Crystal & Symmetry & System & Functional & Remark & Result & lab value \\
\hline
Hf2Co6B & - & (111) film, about 9 Å thick (on the ordered crystal's own axes) & PBEsol & - & lattice constant a 5.260 Å; mean distance to the nearest neighbour 2.080 Å; height between the outermost atoms 6.456 Å & - \\
AgAl & Fmm2 & Au substituting for Ag (site 2 of 4), 1 in 12 & r2SCAN & - & lattice constant a 5.631 Å; lattice constant b 5.640 Å; lattice constant c 24.82 Å; mean distance from the doped site to its 12 nearest neighbours 2.859 Å; change in volume per atom -0.238 % & - \\
Y$_{10}$In$_3$Te$_3$ & P-62m, No. 189 & sulfur atom occupying a tellurium lattice site (S$_{\mathrm{Te}}$), 1 out of 6 & r2SCAN & - & lattice constant a 8.948 Å; lattice constant c 6.434 Å; mean distance from the doped site to its 11 nearest neighbours 3.312 Å; change in volume per atom -1.459 % & - \\
MgHf$_2$Zr & P4mm, No. 99 & - & r2SCAN & doubtful: the cell may not be fully relaxed & lattice constant a 3.108 Å; lattice constant c 9.391 Å & - \\
Ga3AlP2As2 & Cmm2 & Ge substituting for P, 1 in 8 & r2SCAN & - & lattice constant a 7.896 Å; lattice constant b 7.889 Å; lattice constant c 5.575 Å; mean distance from the doped site to its 4 nearest neighbours 2.424 Å; change in volume per atom 0.860 % & - \\
HfZr4Se10 & C2/m & - & HSE06+D3 & - & lattice constant a 14.22 Å; lattice constant b 3.770 Å; lattice constant c 14.48 Å; density 5.705 g/cm³; mean distance to the nearest neighbour 2.675 Å; β of the conventional cell 91.50 ° & - \\
BiInSb$_2$Te$_6$ & Cm, No. 8 & bromine atom occupying a tellurium lattice site (Br$_{\mathrm{Te}}$) (site 3 of 6), 1 out of 18 & r²SCAN+D3(BJ) & - & lattice constant a 7.474 Å; lattice constant b 4.320 Å; lattice constant c 20.47 Å; mean distance from the doped site to its 3 nearest neighbours 3.094 Å; change in volume per atom -0.521 % & - \\
tetragonal strontium hafnate & - & - & HSE06 & - & lattice constant a 5.746 Å; lattice constant c 8.288 Å & - \\
Cd$_2$SSe & P3m1, No. 156 & - & r2SCAN & - & lattice constant a 4.253 Å; lattice constant c 6.937 Å; density 5.134 g/cm³; mean distance to the nearest neighbour 2.577 Å; shortest distance between two atoms 2.550 Å & - \\
Ir (iridium) & - & - & r2SCAN & - & lattice constant a 3.844 Å & a = 3.839 Å (fcc, synthetic) \\
Li$_8$Rh$_4$AlGa$_3$ & P-43m, No. 215 & - & r2SCAN & - & lattice constant a 5.944 Å & - \\
TiRuSi & Pnma, No. 62 & antimony atom occupying a silicon lattice site (Sb$_{\mathrm{Si}}$), dopant: Sb, 12.5% & r2SCAN & - & lattice constant a 6.159 Å; lattice constant b 3.974 Å; lattice constant c 7.255 Å; mean distance from the doped site to its 9 nearest neighbours 2.740 Å; change in volume per atom 2.608 % & - \\
HfTi$_4$C$_5$ & R-3m, No. 166 & zirconium atom occupying a hafnium lattice site (Zr$_{\mathrm{Hf}}$), 1 out of 4 & r2SCAN & - & lattice constant a 3.114 Å; lattice constant c 38.02 Å; mean distance from the doped site to its 6 nearest neighbours 2.278 Å; change in volume per atom 0.264 % & - \\
NaAg$_3$HfS$_4$ & P-43m, No. 215 & calcium atom occupying a sodium lattice site (Ca$_{\mathrm{Na}}$), 1 out of 4 & r2SCAN & - & lattice constant a 6.117 Å; mean distance from the doped site to its 4 nearest neighbours 2.799 Å; change in volume per atom 0.482 % & - \\
In$_6$GaAs$_7$ & Cm, No. 8 & selenium atom occupying an arsenic lattice site (Se$_{\mathrm{As}}$) (site 3 of 7), 1 out of 21 & r2SCAN & - & lattice constant a 7.426 Å; lattice constant b 4.308 Å; lattice constant c 24.59 Å; mean distance from the doped site to its 4 nearest neighbours 2.745 Å; change in volume per atom 0.988 % & - \\
Li$_4$Sr$_3$Ge$_2$N$_6$ & C2/m, No. 12 & carbon atom occupying a nitrogen lattice site (C$_{\mathrm{N}}$) (5-fold site), 1 out of 18 & HSE06 & - & lattice constant a 6.152 Å; lattice constant b 9.995 Å; lattice constant c 6.309 Å; mean distance from the doped site to its 2 nearest neighbours 2.026 Å; change in volume per atom 0.720 % & - \\
stannite Cu2ZnSiTe4 & I-42m & Cd substituting for Si, 1 in 4 & r2SCAN & - & lattice constant a 5.957 Å; lattice constant c 12.16 Å; mean distance from the doped site to its 4 nearest neighbours 2.766 Å; change in volume per atom 1.425 % & - \\
Mg4Cu3Ge & C2/m & - & r2SCAN & - & lattice constant a 7.719 Å; lattice constant b 4.464 Å; lattice constant c 7.837 Å; density 4.691 g/cm³; mean distance to the nearest neighbour 2.670 Å; mean distance from Cu to its 8 nearest neighbours 2.736 Å & - \\
Hf$_3$TiO$_8$ & Pm, No. 6 & - & HSE06 & - & lattice constant a 5.520 Å; lattice constant b 3.298 Å; lattice constant c 6.393 Å & - \\
RhCo$_2$Ni & I4/mmm, No. 139 & - & r2SCAN & - & lattice constant a 3.624 Å; lattice constant c 7.165 Å; density 9.864 g/cm³; mean distance to the nearest neighbour 2.548 Å; shortest distance between two atoms 2.548 Å & - \\
Pd$_3$Ge & I4/mcm, No. 140 & lithium atom occupying a palladium lattice site (Li$_{\mathrm{Pd}}$) (13-fold site), 1 out of 24 & r2SCAN & - & lattice constant a 5.423 Å; lattice constant c 8.062 Å; mean distance from the doped site to its 13 nearest neighbours 2.781 Å; change in volume per atom -0.433 % & - \\
Co$_2$ZnSi & Cmmm, No. 65 & - & r2SCAN & - & lattice constant a 3.821 Å; lattice constant b 3.824 Å; lattice constant c 5.920 Å; density 8.116 g/cm³; mean distance to the nearest neighbour 2.371 Å; mean distance from Zn to its 14 nearest neighbours 2.634 Å & - \\
Ti2Al5 & P-1 & - & r2SCAN & - & lattice constant a 2.890 Å; lattice constant b 6.255 Å; lattice constant c 6.996 Å & - \\
HfPd$_3$Te$_7$Se & P3m1, No. 156 & phosphorus atom occupying a tellurium lattice site (P$_{\mathrm{Te}}$) (site 2 of 7), 1 out of 21 & r²SCAN+rVV10 & - & lattice constant a 3.978 Å; lattice constant c 22.33 Å; mean distance from the doped site to its 3 nearest neighbours 2.401 Å; change in volume per atom -1.165 % & - \\